Task: estimate the r²SCAN result for SrHg3Bi (space group I4mm).
Answer: density 9.90 g cm⁻³, cohesive energy 1.47 eV/atom and electronic density of states at the Fermi level N(EF) 0.19 per eV per atom